Simulation summary

Q: What does r²SCAN on HSE06 geometries give for In at the Zr position (In_{Zr}) in monoclinic ZrO₂ (charge 0, spin 1/2, about C1 symmetry, nucleus: Zr with 7 O at 2.09 to 2.20 Å, 2.09 Å from the atom with the most spin) (remark: a lower, rearranged state exists; the isotropic part is numerically unsure by about 3 MHz; the isotropic part lacks core polarization; in a test radical the isotropic part was over 25% off the all-electron value)?
A: The a_iso(⁹¹Zr) is 11.8 MHz.